CsN40Si20Ti2W8 in Pm, #6 / DFT (r2SCAN) / density ρ: 4.94 g/cm3 / energy relative to competing phases: 29 meV/atom / E_coh: 6.19 eV/atom / N(EF): 0.12 per eV per atom
FeNb2O3(100) slab in P4/mmm, #123 / DFT (PBEsol) / surface energy: 1.36 J m-2
In2N4ScW2 in R-3m, #166 / r2SCAN+rVV10 / K0: 181 GPa
Cd3Mg2Se4Te in I-4m2, #119 / r2SCAN+rVV10 / magnetic moment: 0.00 μ_B/atom
Nb2O3 in R-3c, #167 / DFT (r2SCAN) / energy advantage of parallel spin alignment over the best alternative arrangement: 18 meV per magnetic atom
GeO3Tl2 in P63/mmc, #194 / HSEsol / computed energy gap: 2.15 eV
Al4CaGd2O12Si in I41/acd, #142 / DFT (r2SCAN) / K0: 176 GPa
Ge2SeTe in R3m, #160 / r2SCAN+rVV10 / shear modulus μ: 27 GPa / Young's modulus: 65 GPa
K15Ga7Al8O28(NH2)F3 in P1 / DFT (r2SCAN) / self-trapped hole (STH) binding energy: 0.87 eV / energy of the self-trapped hole level above the valence band maximum: 2.08 eV
HInO5Se in P21/c, #14 / HSE06+D3 / average volume per atom: 11.9 Å³/atom
MnFeAl3Si in Amm2 / DFT (r2SCAN) (remark: the magnetic order is undecided) / largest atom-resolved magnetic moment: 0.10 μ_B / spontaneous magnetization: 0.00 T / energy advantage of parallel spin alignment over the best alternative arrangement: 0.0 meV per magnetic atom
Al5BLa6O24Sc4 in I-4c2, #120 / r2SCAN+U ΔSCF, scaled to measurement / predicted lowest Ce³⁺ 4f → 5d excitation energy: 1.98 eV
Bi10CrGdGe12Te36 in C2, #5 / r2SCAN+rVV10 (remark: the magnetic order is undecided) / magnetic moment: 0.17 μ_B/atom
LaSCl in F-43m / r2SCAN+rVV10 / K0: 66 GPa
CdTe2Zn in Pna21, #33 / r2SCAN+rVV10 / shear modulus μ: 18 GPa / Young's modulus: 48 GPa
Ac4P2SeSi in P4/mmm, #123 / r2SCAN+rVV10 / E_form: -1.61 eV/atom
O3RaTi in R3m, #160 / r2SCAN+rVV10 / E_form: -3.37 eV/atom
Cu2S4SiSr(001) slab in I-42m, #121, sites: 1 / the study of adsorption in the RPA (on RPBE's orbitals and r2SCAN+rVV10's structures) / RPA adsorption energy of CO: -0.15 eV
Mo5TcGe6Si6 in P2/c / DFT (r2SCAN) / K0: 193 GPa
Ca4ClIIr2Mg in I4/mcm, #140 / DFT (r2SCAN) / density ρ: 5.27 g/cm3 / energy relative to competing phases: 45 meV/atom / E_coh: 3.97 eV/atom / N(EF): 0.24 per eV per atom
Al2GaZr in P4/mmm, #123 / DFT (PBEsol) / density ρ: 5.33 g/cm3 / energy relative to competing phases: 49 meV/atom / N(EF): 0.44 per eV per atom
Ag3Au5Pt4 in Cm, #8 / DFT (r2SCAN) / magnetic moment: 0.00 μ_B/atom
As16Co7O48Pt in C2/m, #12 / r2SCAN+U / average volume per atom: 10.1 Å³/atom
AlB4Sc in P6/mmm, #191 / DFT (r2SCAN) / density ρ: 3.48 g/cm3 / E_coh: 5.88 eV/atom / N(EF): 0.177 per eV per atom
Ca3Cd7Cl10H10O10 in P21/m, #11 / HSE06+D3 / average volume per atom: 15.6 Å³/atom
Ba8Hf6O21 in P1, #1 / DFT (r2SCAN) / average volume per atom: 15.3 Å³/atom
CuO4W in Cmmm, #65 / r2SCAN+U / magnetic moment: 0.00 μ_B/atom
Tl3ZnCl5 in I4/mcm / r2SCAN+rVV10 / average volume per atom: 27.2 Å³/atom
LaGaN2 in P4/nmm / DFT (r2SCAN) / average volume per atom: 13.8 Å³/atom
Mg2O5Zn3(100) slab in Pna21, #33 / DFT (r2SCAN) / surface energy: 1.26 J m-2
Cl6TeTl2 in Fm-3m, #225 / r2SCAN+rVV10 / E_form: -1.03 eV/atom
MgO2Zn in Pmc21, #26 / DFT (r2SCAN) / average volume per atom: 11.8 Å³/atom